First-principles data

| crystal | space group | method | remark | ΔE_f [eV atom⁻¹] |
|---|---|---|---|---|
| Zr2Au2C | R-3m | vdW-DF3-opt2 | - | -0.65 |
| Ti3S3Se2Te | P3m1 | rev-vdW-DF2 | - | -1.24 |
| cubic potassium cadmium trifluoride | Pm-3m | PBEsol | - | -2.40 |
| Li2BaSnO4 | I-42m | RPA@r²SCAN | doubtful: it includes the strain energy of another functional's geometry | -2.27 |
| Ni3Au2AgPb2 | Amm2 | PET-OMat-S (machine-learned potential) | - | 0.20 |
| Ba3PbSn2O9 | P-3m1 | MACE-MPA-0 (machine-learned potential) | - | -2.16 |
| LaAuGe | P63mc | PBEsol | - | -0.90 |
| PbSn4Se5 | C2/m | PET-OMat-S (machine-learned potential) | - | -0.46 |
| YNi2B2 | Fddd | PBEsol | - | -0.46 |
| NaGaW2O8 | P-3m1 | LDA | - | -2.28 |
| Cs2Ba2PAs | P4mm | RPA@r²SCAN | - | -0.87 |
| In2B2N3As | R3m | HSE06 | doubtful: it includes the strain energy of another functional's geometry | 0.09 |
| CuMn2Al3 | P4/mmm | SevenNet-0 (machine-learned potential) | - | -0.26 |
| Al4SbAs3 | Amm2 | r2SCAN | - | -0.50 |
| Hg3Zn5S7Se | P3m1 | LDA | doubtful: it includes the strain energy of another functional's geometry | -0.60 |
| Sr3Ca3Zn2 | Pmma | BEEF-vdW | doubtful: it includes the strain energy of another functional's geometry | -0.11 |
| LiPd2 | Fd-3m | LDA | - | -0.19 |
| Cd2Be4Se3Te3 | P3m1 | PET-OMat-S (machine-learned potential) | - | -0.45 |
| CsInBiH | P3m1 | rev-vdW-DF2 | - | -0.27 |
| Hf2VS4Se2 | P3m1 | rev-vdW-DF2 | - | -1.22 |
| SrLaZn2Si2 | Pmma | r²SCAN+rVV10 | doubtful: it includes the strain energy of another functional's geometry | -0.61 |
| C10H12N4O5S | P1 | rVV10 | - | -0.41 |
| Ag8CuIn3 | P3m1 | optB88-vdW | - | 0.08 |
| Mo5Al2C3 | R-3m | PBEsol | - | -0.15 |